{"formula": "CH2NHC* → CHNHC* + H* on Ir(111)", "xc": "harmonic transition-state theory on RPBE//rev-vdW-DF2", "log10(k_f/s⁻¹) at 200 °C": 6.9, "log10(k_f/s⁻¹) at 300 °C": 8.1, "log10(k_f/s⁻¹) at 400 °C": 8.9, "log10 of the site-normalized backward rate constant in s⁻¹ at unit coverages, 300 °C": 6.8}
{"formula": "gaseous POBr", "case": "name: bromooxophosphorus", "xc": "ωB97M-V without VV10//ωB97X-D3(BJ)", "dipole moment μ [D]": 1.92}
{"formula": "elementary step HF* → F* + H* on the Al-terminated (110) surface of γ-phase TiAl", "xc": "rev-vdW-DF2", "fluorine-hydrogen distance in the activated complex (bond being broken) [Å]": 1.14, "rigid-slab imaginary frequency at the first-order saddle point, given as a positive number [cm-1]": 808, "transition-state net Bader charge of the adsorbate [e]": -0.61, "ZPVE correction to the forward barrier height [eV]": -0.12}
{"formula": "HfNi2Si2", "sg": "I4/mmm", "xc": "RPBE + Boltzmann transport", "remark": "the same calculation in r2SCAN missed its lab check", "ρ_a(373 K), phonon-limited [μΩ·cm]": 21.8, "electrical resistivity due to phonon scattering at 373 K, current along c [μΩ·cm]": 11.8, "orientationally averaged phonon-limited resistivity at 373 K [μΩ·cm]": 17.0}
{"formula": "amorphous InGaZnO4 with a low mass density of 4.75 g cm⁻³", "case": "In atom (bonded to 5 O at 2.09 to 2.21 Å), non-defective cell, melt-quench realization 3", "xc": "r²SCAN with semicore states", "remark": "such values missed their lab check, which had only other elements; a learned potential made the glass", "quadrupole coupling constant C_Q of ¹¹⁵In [MHz]": 198}
{"formula": "gallium zinc oxide (amorphous, 2 Ga per 1 Zn)", "case": "O atom (bonded to 2 Ga and 1 Zn; 3.10 Å from the defect) at interstitial H (charge +1; as a hydroxyl; nearest metals Ga at 2.4 Å, Zn at 2.5 Å, Ga at 2.7 Å, Ga at 2.8 Å and Zn at 2.8 Å)", "xc": "r²SCAN", "remark": "not checked against measurements; a learned potential made the glass; without the cell's charged background, about 0.2 eV higher per unit of positive charge; with the core hole its sign may differ", "O 1s binding energy shift in the initial-state approximation, relative to the O mean in the pristine film [eV]": 0.45, "initial-state O 1s core-level shift (CLS) from the same atom's binding energy in the pristine structure [eV]": 0.15}
{"formula": "amorphous Ga2O3", "case": "Ga atom (neighbours O at 1.85, 1.85 and 1.92 Å; H at 1.54 Å; nearest metal Ga at 2.97 Å; 1.54 Å from the defect) at interstitial H (charge -1; as H on metal; nearest metals Ga at 1.5 Å, Ga at 2.7 Å, Ga at 2.9 Å, Ga at 3.1 Å and Ga at 3.4 Å)", "xc": "r²SCAN", "remark": "not checked against measurements; a learned potential made the glass; usually not the lowest form at this charge; without the cell's charged background, about 0.2 eV higher per unit of positive charge; with the core hole its sign may differ", "Ga 1s binding energy shift in the initial-state approximation, relative to the Ga mean in the pristine film [eV]": -0.31, "initial-state Ga 1s core-level shift (CLS) from the same atom's binding energy in the pristine structure [eV]": -0.68}
{"formula": "clean (110) facet of W", "case": "reaction ZrCp(NMe2)3 → C11H22N3Zr* + H* (by C-H scission; ZrCp(NMe2)3 = (cyclopentadienyl)tris(dimethylamido)zirconium), A = 1.13 nm² per cell", "xc": "optB88-vdW//r²SCAN+rVV10", "remark": "r2SCAN+rVV10 missed its lab check on barriers; crowded by its periodic images; the adsorbed molecule has a nearly broken bond", "ΔE‡ (from the adsorbed state) [eV]": 0.58}
{"formula": "AlN", "case": "interstitial N, net charge 0, electron spin 1/2, roughly Cs local symmetry", "xc": "PBEsol on HSE06 geometries", "sum of Al atomic spin populations [electrons]": 0.08, "sum of N atomic spin populations [electrons]": 0.92}
{"formula": "Br–Ba pair (neutral atoms, isolated)", "case": "most stable electronic state found, E = 0 for the dissociated atoms", "xc": "scalar-relativistic PBE0", "remark": "not checked against measurements", "E_int at R = 0.3 Å [eV]": 11267.5, "E_int at R = 0.35 Å [eV]": 7674.3, "E_int at R = 0.4 Å [eV]": 5269.3, "E_int at R = 0.45 Å [eV]": 3733.8, "E_int at R = 0.5 Å [eV]": 2743.7, "E_int at R = 0.6 Å [eV]": 1589.5}
{"formula": "O diffusion along the Σ5 (001) twist grain boundary in fcc Rh", "xc": "RPBE", "remark": "the same calculation in r2SCAN missed its lab check", "energy penalty for substitutional occupancy by O relative to its most stable state there [eV]": 0.25, "interstitial O energy relative to the most stable O site there [eV]": 0.00}
{"formula": "GaAs", "case": "Ga vacancy, defects of charge -3, ignoring scattering from mobile carriers", "xc": "HSE06 (partly with r²SCAN force constants) + T-matrix and Boltzmann transport", "remark": "the same calculation in r2SCAN missed its lab check on dopants that give free carriers; the defect's scattering is probably a little low; the change in the bonds probably reaches beyond the atoms calculated; from a small supercell, whose images affect the defect strongly; a lower structure may have been missed; this charge state may not be the stable one", "threshold defect concentration (10% decrease in lattice thermal conductivity κ_lat, 300 K) [cm⁻³]": 4.7e+18, "threshold defect concentration (50% decrease in lattice thermal conductivity κ_lat, 300 K) [cm⁻³]": 6.4e+19}
{"formula": "the aqueous conversion of [NbO(C2O4)(OH)(H2O)2] (distorted octahedral, singlet, ligand bound by 2 carboxyl O) to [NbO(C2HO4)(OH)2(H2O)2] (octahedral, singlet, ligand bound by 1 carboxyl O, protonated at carboxyl O)", "case": "balanced by liquid water; ligand, in any protonation state: oxalate", "xc": "PBE0-D3(BJ)/SMD//B3LYP-D4 with no outer waters", "remark": "not checked against measurements", "standard Gibbs free energy change at 25 °C [kJ/mol]": 16.9}
{"formula": "PtAl", "sg": "P213", "case": "suspended 0.61 nm diameter [110]-oriented nanowire, 14 atoms/cell, cell formula Al7Pt7, 300 K, I ∥ wire axis", "xc": "r²SCAN", "remark": "not checked against measurements; partly reconstructed from the ideal cut", "ballistic Landauer conductance [G₀]": 2.36, "ballistic conductance per unit cross-sectional area [×10¹⁵ S/m²]": 0.621, "area-normalized ballistic conductance relative to bulk": 3.17, "σ/σ_bulk (same constant τ)": 2.87}
{"formula": "an isolated pair of neutral Pd and Te atoms", "case": "lowest electronic state found, head-on collision, by centre-of-mass energy", "xc": "scalar-relativistic ωB97M-V", "remark": "not checked against measurements", "internuclear separation at closest approach for E = 1 eV [Å]": 1.949, "internuclear separation at closest approach for E = 3 eV [Å]": 1.862, "internuclear separation at closest approach for E = 10 eV [Å]": 1.693, "internuclear separation at closest approach for E = 30 eV [Å]": 1.484, "internuclear separation at closest approach for E = 100 eV [Å]": 1.224, "internuclear separation at closest approach for E = 300 eV [Å]": 0.976}
{"formula": "α-Al2O3", "sg": "R-3c", "case": "vacancy of O, net spin 1 μB at charge +1 and 0 μB at charge 0", "xc": "HISS", "ΔQ (+1/0) [amu^½ Å]": 1.93, "maximum atomic displacement between charge states +1 and 0 [Å]": 0.22}
{"formula": "gas-phase dissociative electron attachment e⁻ + InEt3 → InEt2⁻ + C2H5", "xc": "CCSD(T)//ωB97X-D3(BJ)", "remark": "not checked against measurements", "thermodynamic threshold (T = 0 K) [eV]": 1.13}
{"formula": "wurtzite ZnO(0001) hydroxylated with 5.6 bridging OH per nm², after adsorption of 5.5 HCl per nm²", "case": "removal of one surface atom as H2O(g), surface area of 1.08 nm² per cell", "xc": "rev-vdW-DF2//r²SCAN+rVV10", "remark": "not checked against measurements; a rebuilt layer, which a real surface needn't reach; an upper bound; the polar slab has an unscreened field", "E_removal (easiest site found, any ligands from the surface) [eV]": 1.00}
{"formula": "Fe–Cu pair (neutral atoms, isolated)", "case": "most stable electronic state found, E = 0 for the dissociated atoms", "xc": "scalar-relativistic MP2", "remark": "not checked against measurements", "E_int at R = 0.6 Å [eV]": 616.7, "E_int at R = 0.7 Å [eV]": 347.4, "E_int at R = 0.8 Å [eV]": 206.6, "E_int at R = 0.9 Å [eV]": 125.2, "E_int at R = 1.1 Å [eV]": 45.67, "E_int at R = 1.2 Å [eV]": 29.19}
{"formula": "gaseous Te(NH2)", "case": "name: amidotellurium", "xc": "ωB97X-D3(BJ)", "Hirshfeld atomic charge of Te [e]": 0.02, "Hirshfeld charge on the NH2 ligand [e]": -0.02, "net Hirshfeld spin population at the Te site": 0.80, "net spin population on the amido moiety in the Hirshfeld scheme": 0.20}
{"formula": "amorphous oxide with a metal composition of In:Ga:Zn = 5:1:3", "case": "In atom (neighbours O at 2.04, 2.04, 2.08 and 2.08 Å; nearest metal Zn at 3.22 Å; 2.37 Å from the defect) at an O vacancy (charge +2; the missing O was bonded to 4 In; nearest metals In at 2.2 Å, In at 2.4 Å, In at 2.4 Å, In at 2.4 Å and Zn at 3.6 Å)", "xc": "r²SCAN", "remark": "not checked against measurements; a learned potential made the glass; without the cell's charged background, about 0.2 eV higher per unit of positive charge; with the core hole its sign may differ", "In 1s binding energy shift in the initial-state approximation, relative to the In mean in the pristine film [eV]": 0.26, "initial-state In 1s core-level shift (CLS) from the same atom's binding energy in the pristine structure [eV]": 0.50}
{"formula": "indium gallium oxide (amorphous, 3 In per 1 Ga)", "case": "O atom (neighbours In at 2.04 Å (which has 5 O), In at 2.11 Å (6 O), In at 2.12 Å (6 O); 2.55 Å from the defect) at an O vacancy holding one H (charge -1; as H on metal; the missing O was bonded to 1 In and 2 Ga; nearest metals Ga at 1.7 Å, Ga at 1.9 Å, In at 2.0 Å, In at 3.2 Å and Ga at 3.2 Å)", "xc": "LAK ΔSCF on r²SCAN geometries", "remark": "not checked against measurements; a learned potential made the glass; it may ionize in a larger cell; metals trap two of the electrons, and in HSE06 such forms are almost never as stable as charge +1; without the cell's charged background, about 0.2 eV higher per unit of positive charge", "XPS chemical shift ΔE_b of the O 1s level relative to its mean in the defect-free film [eV]": -0.30}
{"formula": "β-Si3N4(0001), surface coverage 6.0 NH2 nm⁻² and 6.0 NH nm⁻²", "case": "reaction N-H* + HfCl4 → N-HfCl3* + HCl (first ligand exchange), A = 1.50 nm² per surface cell", "xc": "r²SCAN+rVV10", "remark": "this method missed its lab check on barriers; a lower path may exist", "transition-state energy relative to the separated reactants [eV]": -0.45, "backward barrier from an intermediate [eV]": 0.76}
{"formula": "hydroxylated m-ZrO2(-111) with 4.5 bridging OH/nm²", "case": "reaction Ru(EtCp)(NC4H4) → Ru(NC4H4)* + EtCp* (Ru(EtCp)(NC4H4) = (ethylcyclopentadienyl)(pyrrolyl)ruthenium), A = 1.33 nm² per cell", "xc": "optB88-vdW//r²SCAN+rVV10", "remark": "r2SCAN+rVV10 missed its lab check on barriers", "ΔE‡ (from the adsorbed state) [eV]": 2.91, "transition-state energy relative to the separated reactants [eV]": 1.21}